First-principles data

crystal  space group  method  result
Pb3Mg2S3Se2  R-3m  PET-OMat-S (machine-learned potential)  wavenumber of the lowest-lying optical phonon at the Brillouin zone centre (negative if imaginary) 33.61 cm-1
AgAuTi  I4mm  optB86b-vdW+SOC  electronic density of states near the Fermi level (within about 0.2 eV) 0.611 states/eV per atom; largest atomic spin magnetic moment 0.349 Bohr magnetons; maximum absolute local orbital moment 0.033 Bohr magnetons